Relaxed structures from a DFT study of Mg on Al's site at the P core of the 30° Shockley partial in AlP (F-43m)

They can include metastable forms and reference structures, such as a clean host or a free molecule. Learned potentials proposed many of the starting structures, and made any amorphous part.

The defect in the dipole's cell (Al287MgP288, charge -1), relaxed in r2SCAN:
576
Lattice="20.7067 -18.9869 0.9243 19.6401 18.9869 -0.847 0 0 15.4947" pbc="T T T"
P 12.065 9.086 -0.371
Al 14.318 9.865 -0.253
Al 27.742 9.868 -0.3
P 16.594 5.915 -0.208
P 23.32 5.912 -0.173
Al 18.835 6.697 -0.172
Al 25.55 6.697 -0.225
P 18.813 9.07 -0.184
P 25.518 9.066 -0.226
Al 21.051 9.856 -0.177
P 14.346 12.242 -0.226
Al 16.595 13.028 -0.15
Al 23.285 13.016 -0.167
Al 23.387 3.542 -0.118
P 21.053 12.228 -0.14
P 16.659 15.401 -0.062
P 23.306 15.387 -0.089
Al 14.662 0.373 0.045
Al 21.279 0.384 0.021
Al 18.909 16.206 -0.038
Al 25.949 -2.758 0.213
P 12.548 -0.514 0.192
Al 12.572 -2.835 0.307
P 28.295 -6.7 0.365
P 30.562 -3.47 0.358
Al 10.36 -6.077 0.463
Al 30.542 -5.865 0.453
P 10.399 -3.761 0.486
P 8.099 -6.767 0.58
Al 5.883 -2.792 0.695
Al 32.832 -2.721 0.792
P 5.895 -0.412 0.86
Al 3.752 0.431 0.943
P 39.807 -0.406 1.029
Al 37.587 0.394 1.089
P 33.004 -0.365 1.177
P 4.08 2.787 1.164
Al 6.363 3.549 1.221
P 6.417 5.925 1.323
Al 33.314 3.615 1.417
P 33.352 5.977 1.457
Al 8.678 6.694 1.49
Al 10.941 9.9 1.545
P 11.016 2.693 1.572
P 31.087 2.921 1.571
P 13.207 5.908 1.633
Al 28.884 6.757 1.601
P 28.869 9.115 1.621
P 9.224 -0.612 1.696
Al 13.253 3.527 1.693
P 26.673 5.924 1.706
Al 15.455 6.696 1.715
P 15.445 9.073 1.696
Al 24.402 9.852 1.719
P 29.006 -0.417 1.848
P 17.791 2.757 1.811
P 24.511 2.757 1.823
Al 20.025 3.542 1.828
Al 26.733 3.551 1.759
P 19.964 5.912 1.772
Al 22.198 6.698 1.764
P 22.169 9.068 1.756
Al 17.69 9.859 1.751
P 17.707 12.233 1.788
P 24.394 12.22 1.754
Al 19.947 13.025 1.807
Al 24.648 0.388 1.931
P 19.998 15.399 1.893
Al 22.235 16.204 1.873
P 15.741 -0.402 2.027
P 22.426 -0.407 1.961
Al 11.355 0.352 1.974
Al 17.95 0.391 1.979
P 18.091 -16.218 2.129
Al 20.324 -15.418 2.091
P 20.329 -3.561 2.099
Al 15.852 -2.77 2.136
Al 22.563 -2.773 2.102
P 20.392 -13.045 2.166
Al 22.634 -12.255 2.172
Al 15.94 -12.239 2.225
P 22.656 -9.882 2.199
Al 18.175 -9.086 2.204
Al 24.901 -9.095 2.239
P 18.154 -6.717 2.187
P 24.893 -6.721 2.211
Al 20.387 -5.929 2.168
P 27.096 -3.555 2.188
Al 29.337 -2.731 2.226
Al 31.064 0.646 2.17
P 15.944 -9.872 2.251
Al 13.684 -5.963 2.283
Al 27.138 -5.925 2.279
P 13.649 -3.606 2.256
Al 9.224 -2.911 2.341
P 29.405 -9.901 2.376
Al 11.47 -9.114 2.384
P 11.457 -6.757 2.421
P 31.668 -6.695 2.421
Al 6.981 -5.984 2.527
Al 33.928 -5.937 2.625
P 6.992 -3.624 2.584
P 33.982 -3.564 2.712
Al 7.227 0.384 2.662
Al 36.251 -2.782 2.806
P 2.729 -0.407 2.889
Al 0.524 0.404 2.934
P 36.465 -0.414 3.004
Al 34.244 0.364 3.101
P 7.533 2.715 3.147
P 34.391 2.756 3.319
Al 9.825 3.451 3.448
P 9.815 5.852 3.449
Al 32.24 6.744 3.416
Al 30.033 3.68 3.543
P 29.993 6.029 3.532
Al 12.06 6.685 3.548
P 12.064 9.077 3.503
Al 25.554 6.71 3.646
P 25.526 9.079 3.647
Al 14.314 9.865 3.622
Al 27.752 9.882 3.571
P 14.337 12.244 3.65
P 14.399 2.746 3.677
P 27.855 2.759 3.687
Al 16.647 3.535 3.731
P 16.59 5.908 3.667
P 23.325 5.917 3.699
Al 18.833 6.696 3.702
P 18.815 9.07 3.689
Al 21.054 9.86 3.697
P 21.066 12.234 3.733
Al 16.587 13.027 3.727
Al 23.301 13.027 3.706
Al 27.964 0.371 3.819
P 21.163 2.756 3.773
Al 23.388 3.547 3.752
P 16.642 15.4 3.82
P 23.354 15.405 3.781
Al 18.889 16.202 3.84
P 19.099 -0.406 3.907
P 25.742 -0.405 3.898
Al 14.536 0.382 3.918
Al 21.31 0.388 3.889
P 21.427 -16.21 4.024
Al 23.676 -15.412 4.031
Al 19.208 -2.774 4.03
P 12.278 -0.417 4.048
Al 16.973 -15.426 4.079
P 17.04 -13.049 4.148
P 23.749 -13.039 4.114
Al 19.273 -12.254 4.11
P 19.291 -9.88 4.138
Al 21.529 -9.091 4.132
P 21.514 -6.72 4.113
Al 17.037 -5.936 4.129
Al 23.755 -5.934 4.135
P 16.987 -3.569 4.065
P 23.701 -3.564 4.06
Al 25.94 -2.764 4.093
Al 26.001 -12.256 4.173
P 26.034 -9.876 4.189
Al 14.832 -9.102 4.204
P 14.816 -6.742 4.2
P 28.298 -6.694 4.239
P 30.574 -3.459 4.227
Al 12.498 -2.781 4.159
P 12.604 -9.889 4.291
Al 28.285 -9.082 4.289
Al 10.312 -5.927 4.344
Al 30.545 -5.859 4.325
P 10.265 -3.527 4.369
P 8.096 -6.74 4.453
Al 5.956 -2.795 4.564
Al 32.866 -2.749 4.654
P 6.205 -0.418 4.672
Al 3.949 0.396 4.782
Al 31.126 0.645 4.763
P 39.74 -0.408 4.92
Al 37.528 0.396 4.982
P 4.114 2.767 5.027
P 33.194 -0.427 5.071
Al 6.382 3.541 5.081
P 6.426 5.92 5.183
Al 33.337 3.62 5.282
P 33.361 5.981 5.336
Al 8.686 6.685 5.351
Al 10.941 9.9 5.416
P 10.978 2.682 5.484
P 31.129 2.901 5.457
P 13.2 5.896 5.513
Al 28.88 6.767 5.484
P 28.869 9.123 5.496
Al 13.242 3.513 5.587
Al 26.724 3.556 5.61
P 19.967 5.913 5.644
P 26.67 5.929 5.576
Al 15.451 6.691 5.59
Al 22.201 6.698 5.636
P 15.444 9.068 5.567
P 22.17 9.068 5.629
Al 17.69 9.857 5.623
Al 24.403 9.852 5.594
P 24.394 12.22 5.632
P 17.801 2.757 5.684
P 24.505 2.759 5.693
Al 20.035 3.543 5.701
P 17.71 12.231 5.658
Al 19.951 13.026 5.676
Al 22.244 16.209 5.732
P 15.747 -0.409 5.825
P 22.412 -0.409 5.845
P 29.183 -0.354 5.752
Al 17.959 0.39 5.814
Al 24.624 0.389 5.817
P 20.006 15.4 5.755
P 18.075 -16.216 6.004
Al 20.311 -15.415 5.967
P 20.386 -13.042 6.041
Al 22.626 -12.246 6.048
Al 20.389 -5.932 6.046
P 20.331 -3.564 5.98
Al 15.857 -2.776 5.987
Al 22.562 -2.775 5.98
Al 11.238 0.37 6.049
Al 15.947 -12.24 6.102
P 15.949 -9.876 6.133
P 22.655 -9.873 6.073
Al 18.178 -9.087 6.082
Al 24.901 -9.086 6.115
P 18.156 -6.719 6.068
P 24.9 -6.71 6.085
Al 13.685 -5.955 6.131
P 13.643 -3.589 6.068
P 27.12 -3.532 6.058
Al 29.366 -2.695 6.098
P 29.408 -9.909 6.242
Al 11.472 -9.116 6.227
P 11.462 -6.758 6.229
Al 27.146 -5.908 6.15
P 31.665 -6.695 6.293
Al 6.981 -5.989 6.413
Al 9.202 -2.894 6.424
Al 33.924 -5.936 6.508
P 6.978 -3.63 6.496
P 33.97 -3.562 6.609
Al 36.237 -2.775 6.691
P 2.767 -0.399 6.688
Al 7.118 0.417 6.732
Al 0.551 0.403 6.761
P 36.423 -0.405 6.919
Al 34.204 0.416 7.038
P 7.503 2.756 7.041
P 9.207 -0.582 7.09
P 34.395 2.787 7.205
P 9.808 5.875 7.323
Al 32.234 6.756 7.289
Al 9.808 3.48 7.354
Al 30.009 3.635 7.393
P 29.999 5.997 7.397
Al 12.059 6.694 7.426
P 12.065 9.084 7.375
Al 27.745 9.873 7.447
P 16.599 5.921 7.541
Al 25.552 6.701 7.523
P 25.521 9.07 7.522
Al 14.318 9.864 7.495
P 14.346 12.241 7.521
Al 27.989 0.419 7.638
P 14.43 2.756 7.55
P 27.824 2.783 7.551
Al 23.39 3.545 7.629
Al 16.666 3.551 7.604
P 23.322 5.915 7.574
Al 18.84 6.702 7.575
P 18.816 9.073 7.563
Al 21.054 9.859 7.57
P 21.057 12.231 7.607
Al 16.595 13.028 7.597
Al 23.29 13.019 7.58
P 25.77 -0.395 7.748
P 21.163 2.755 7.651
P 16.66 15.4 7.686
P 23.312 15.391 7.657
Al 18.91 16.206 7.71
P 12.539 -0.448 7.837
P 19.067 -0.402 7.778
Al 14.7 0.398 7.77
Al 21.288 0.386 7.766
P 21.435 -16.21 7.887
Al 23.684 -15.415 7.891
P 16.969 -3.562 7.937
P 23.71 -3.559 7.933
Al 19.195 -2.77 7.902
Al 16.981 -15.419 7.962
P 17.045 -13.045 8.027
P 23.752 -13.041 7.977
Al 19.276 -12.251 7.988
Al 26.005 -12.263 8.039
P 19.296 -9.879 8.015
Al 21.532 -9.089 8.01
P 21.52 -6.718 7.989
Al 17.026 -5.931 8.002
Al 23.76 -5.929 8.009
Al 12.566 -2.82 8.025
Al 25.95 -2.757 7.961
P 26.034 -9.882 8.059
Al 14.82 -9.093 8.075
P 14.799 -6.727 8.068
P 28.294 -6.696 8.109
P 30.561 -3.469 8.105
P 12.584 -9.863 8.167
Al 28.282 -9.082 8.153
Al 10.365 -6.073 8.21
Al 30.541 -5.863 8.199
P 10.401 -3.749 8.222
P 8.105 -6.759 8.327
Al 5.89 -2.79 8.445
Al 32.831 -2.721 8.539
P 5.938 -0.407 8.587
Al 3.78 0.429 8.681
P 39.807 -0.406 8.78
Al 37.588 0.394 8.838
P 33.002 -0.365 8.925
P 4.085 2.787 8.907
Al 6.364 3.556 8.972
P 6.418 5.932 9.064
Al 33.314 3.615 9.165
P 33.353 5.978 9.206
Al 8.676 6.712 9.222
P 11.027 2.719 9.331
P 31.087 2.922 9.319
Al 28.885 6.761 9.348
Al 10.942 9.906 9.29
P 9.269 -0.583 9.366
P 13.214 5.921 9.383
P 15.449 9.079 9.444
P 28.871 9.12 9.368
Al 13.267 3.544 9.456
Al 26.733 3.553 9.507
P 19.968 5.916 9.519
P 26.674 5.927 9.454
Al 15.462 6.704 9.466
Al 22.202 6.702 9.511
P 22.174 9.073 9.503
Al 17.694 9.863 9.499
Al 24.406 9.859 9.467
P 17.71 12.237 9.535
P 24.401 12.228 9.501
P 29.006 -0.417 9.596
P 17.8 2.761 9.562
P 24.512 2.758 9.571
Al 20.033 3.546 9.577
Al 19.951 13.028 9.554
P 20.004 15.401 9.639
Al 22.242 16.206 9.621
P 15.752 -0.4 9.748
P 22.426 -0.406 9.711
Al 11.396 0.38 9.704
Al 17.959 0.394 9.712
Al 24.648 0.389 9.68
Al 20.324 -15.417 9.839
P 20.33 -3.56 9.849
P 18.091 -16.218 9.877
P 20.392 -13.045 9.915
Al 22.634 -12.255 9.922
P 22.657 -9.881 9.948
P 18.155 -6.716 9.937
Al 20.387 -5.928 9.917
P 27.096 -3.555 9.935
Al 15.854 -2.769 9.875
Al 22.563 -2.772 9.851
Al 31.064 0.647 9.919
Al 15.94 -12.239 9.975
P 15.945 -9.872 10.001
Al 18.175 -9.085 9.953
Al 24.901 -9.094 9.988
P 24.894 -6.721 9.96
Al 13.683 -5.951 10.016
Al 27.138 -5.924 10.026
P 13.646 -3.591 9.974
Al 29.337 -2.73 9.973
P 29.404 -9.889 10.111
Al 11.47 -9.103 10.133
Al 9.238 -2.884 10.079
P 11.456 -6.742 10.172
P 31.669 -6.69 10.166
Al 6.989 -5.973 10.276
P 7.007 -3.609 10.33
Al 33.929 -5.935 10.372
Al 7.261 0.405 10.391
P 33.983 -3.563 10.459
Al 36.252 -2.781 10.553
P 2.75 -0.404 10.628
Al 0.539 0.403 10.678
P 36.464 -0.414 10.752
Al 34.244 0.364 10.849
P 7.547 2.734 10.886
P 34.391 2.756 11.067
Al 9.833 3.517 11.2
P 9.808 5.906 11.172
Al 32.239 6.748 11.163
P 12.067 9.092 11.248
Al 30.033 3.682 11.291
P 29.993 6.031 11.279
Al 12.063 6.703 11.298
Al 27.755 9.89 11.318
P 14.409 2.757 11.427
P 27.855 2.759 11.434
P 16.597 5.917 11.416
P 23.327 5.919 11.447
Al 18.838 6.701 11.449
Al 25.555 6.713 11.394
P 18.819 9.074 11.437
P 25.528 9.083 11.394
Al 14.319 9.873 11.37
Al 21.057 9.863 11.444
P 14.34 12.251 11.397
P 21.163 2.757 11.523
Al 16.649 3.543 11.481
Al 23.388 3.547 11.5
P 21.069 12.238 11.479
Al 16.59 13.031 11.474
Al 23.305 13.031 11.454
P 23.361 15.409 11.528
P 25.74 -0.405 11.647
Al 14.549 0.384 11.641
Al 21.302 0.388 11.637
Al 27.963 0.372 11.567
P 16.645 15.403 11.567
Al 18.893 16.204 11.586
P 12.349 -0.416 11.696
P 19.087 -0.403 11.654
P 21.432 -16.21 11.77
Al 16.973 -15.425 11.827
Al 23.681 -15.414 11.779
P 16.98 -3.563 11.812
P 23.7 -3.564 11.809
Al 19.201 -2.77 11.776
Al 25.939 -2.765 11.842
P 17.041 -13.048 11.897
P 23.753 -13.041 11.86
Al 19.273 -12.253 11.859
Al 26.006 -12.256 11.921
P 19.291 -9.879 11.887
P 26.036 -9.876 11.936
Al 14.829 -9.092 11.949
Al 21.529 -9.09 11.881
P 14.809 -6.73 11.941
P 21.514 -6.719 11.862
Al 17.033 -5.93 11.875
Al 23.755 -5.933 11.884
Al 12.506 -2.748 11.883
P 12.603 -9.883 12.037
Al 28.287 -9.081 12.034
P 28.299 -6.693 11.985
P 30.574 -3.458 11.974
Al 10.311 -5.891 12.094
Al 30.546 -5.858 12.072
P 10.262 -3.484 12.125
P 8.101 -6.732 12.2
Al 5.966 -2.788 12.313
Al 32.867 -2.748 12.401
P 6.236 -0.412 12.411
Al 3.971 0.394 12.527
Al 31.126 0.646 12.51
P 39.746 -0.407 12.661
Al 37.532 0.397 12.727
P 33.193 -0.427 12.818
P 4.119 2.766 12.773
Al 6.388 3.537 12.83
P 6.431 5.918 12.929
Al 33.337 3.621 13.029
P 33.361 5.982 13.082
Al 8.689 6.694 13.1
P 10.956 2.798 13.171
P 31.129 2.902 13.204
Al 28.879 6.769 13.23
P 28.868 9.125 13.242
Al 10.942 9.904 13.164
Al 13.21 3.536 13.317
P 13.212 5.92 13.257
P 26.67 5.929 13.323
Al 15.456 6.704 13.337
P 15.45 9.079 13.315
Al 24.401 9.848 13.341
P 17.797 2.757 13.433
P 24.504 2.758 13.441
Al 26.723 3.556 13.357
P 19.966 5.912 13.392
Al 22.2 6.696 13.384
P 22.168 9.066 13.377
Al 17.694 9.863 13.371
P 17.713 12.236 13.405
P 24.389 12.214 13.38
Al 19.953 13.029 13.423
P 29.183 -0.354 13.499
Al 20.029 3.542 13.45
P 20.008 15.402 13.502
Al 22.246 16.211 13.479
P 15.731 -0.404 13.58
P 22.405 -0.409 13.594
Al 17.942 0.388 13.566
Al 24.619 0.388 13.565
Al 20.314 -15.416 13.713
P 20.325 -3.561 13.728
Al 15.842 -2.769 13.735
Al 22.557 -2.775 13.727
P 18.077 -16.216 13.75
P 20.389 -13.042 13.788
Al 15.945 -12.235 13.848
Al 22.63 -12.247 13.795
P 22.658 -9.874 13.82
Al 18.176 -9.083 13.829
P 18.151 -6.715 13.815
P 24.902 -6.712 13.833
Al 20.385 -5.929 13.793
P 13.63 -3.579 13.811
P 27.12 -3.535 13.806
Al 29.366 -2.695 13.846
Mg 11.207 0.384 13.785
P 15.946 -9.869 13.879
Al 24.904 -9.088 13.863
Al 13.68 -5.94 13.875
Al 27.148 -5.911 13.9
P 29.409 -9.901 13.991
Al 11.469 -9.107 13.972
P 11.458 -6.749 13.972
P 31.666 -6.691 14.041
Al 6.975 -5.995 14.16
P 6.969 -3.643 14.244
Al 9.183 -2.871 14.208
Al 33.926 -5.934 14.256
P 33.972 -3.561 14.356
Al 36.239 -2.774 14.438
P 2.771 -0.397 14.428
Al 0.554 0.403 14.503
Al 7.103 0.399 14.514
P 36.425 -0.404 14.664
Al 34.206 0.416 14.784
P 7.495 2.748 14.79
P 9.14 -0.608 14.948
P 34.395 2.787 14.952
Al 32.234 6.757 15.034
Al 9.805 3.488 15.061
Al 30.008 3.635 15.14
P 9.801 5.886 15.081
P 29.999 5.997 15.143
Al 12.056 6.695 15.168
P 14.407 2.74 15.284
P 27.824 2.782 15.298
Al 16.641 3.541 15.347
Al 27.988 0.418 15.384
P 21.159 2.753 15.399
P 19.055 -0.402 15.532
P 25.769 -0.396 15.494
P 21.436 -16.211 15.634
Al 23.687 -15.416 15.637
Al 16.981 -15.418 15.707
P 23.755 -13.043 15.724
Al 19.276 -12.251 15.734
P 21.518 -6.718 15.734
Al 17.02 -5.926 15.75
P 16.96 -3.558 15.685
P 23.709 -3.559 15.679
Al 19.186 -2.769 15.651
P 17.044 -13.043 15.772
Al 26.011 -12.267 15.787
P 19.295 -9.878 15.76
P 26.036 -9.885 15.808
Al 14.818 -9.086 15.822
Al 21.532 -9.089 15.756
P 14.792 -6.72 15.816
Al 23.759 -5.929 15.756
P 12.583 -9.863 15.909
Al 28.286 -9.088 15.908
